First-principles data

## formation of CHCCH* and CH* from CHC(CH)CH* on (10-11)-oriented hexagonal MoSi2 with a terminating Si layer
r2SCAN+rVV10//rev-vdW-DF2 results
remark: not checked against measurements
Δ_rE for separately adsorbed species: -0.12 eV

## otherwise clean Si(001)-2×1, with one Ge atom just under the site, reaction SiH3* → SiH2* + H* (decomposition of an adsorbed fragment; the group's H moves to a surface Si atom that is three or more bonds from its site, and its Si atom bonds to a surface Si atom that is bonded to its site) at the two atoms of one dimer (Si-SiH3 and Si-H), 2.36 nm² cell
rev-vdW-DF2//r2SCAN+rVV10 results
remark: not checked against measurements; a bare dimer is flat rather than buckled in some state; other bonds change too; the product isn't quite the equation's
reaction energy (ΔE_rxn): 0.96 eV